crystal; symmetry; method; remark; result
Cd3Cs2Cl8; C2/m; HSE06; -; "computed minimum vertical gap between the valence and conduction bands 5.11 eV; bandgap calculated with spin–orbit coupling (SOC) 5.03 eV"
C10H12N2O8S2; P-1; HSE06; -; "computed minimum vertical gap between the valence and conduction bands 5.12 eV; bandgap calculated with spin–orbit coupling (SOC) 5.06 eV"
CaO2H2; C2/c; HSE06; -; "computed minimum vertical gap between the valence and conduction bands 6.25 eV; bandgap calculated with spin–orbit coupling (SOC) 6.25 eV"
C18H32Cl2N12O4Zn; P-1; HSE06; -; "computed minimum vertical gap between the valence and conduction bands 5.56 eV; bandgap calculated with spin–orbit coupling (SOC) 5.52 eV"
DyPtF7; P21/c; HSE06; 4f levels left out; "computed minimum vertical gap between the valence and conduction bands 4.63 eV; bandgap calculated with spin–orbit coupling (SOC) 4.43 eV; computed smallest same-k valence-to-conduction gap with SOC 4.43 eV"
VFe2S3; P21/m; r2SCAN+rVV10; -; computed minimum vertical gap between the valence and conduction bands 0.35 eV
Ag(O2)F; C2221; r²SCAN; -; computed minimum vertical gap between the valence and conduction bands 1.31 eV
MoBaTeO5F2; P21/c; HSE06; -; "computed minimum vertical gap between the valence and conduction bands 3.90 eV; bandgap calculated with spin–orbit coupling (SOC) 3.89 eV; computed smallest same-k valence-to-conduction gap with SOC 3.89 eV"
AmCu2Ba2TlO7; Pmm2; HSE06; -; computed minimum vertical gap between the valence and conduction bands 1.74 eV
Rb2Li2SeS; P4mm; HSE06; -; "computed minimum vertical gap between the valence and conduction bands 3.69 eV; bandgap calculated with spin–orbit coupling (SOC) 3.54 eV"
C13H16N2O3; P-1; HSE06; -; "computed minimum vertical gap between the valence and conduction bands 4.10 eV; bandgap calculated with spin–orbit coupling (SOC) 4.06 eV"
Ce2TlNaTe4; P2/m; HSE06; -; computed minimum vertical gap between the valence and conduction bands 1.76 eV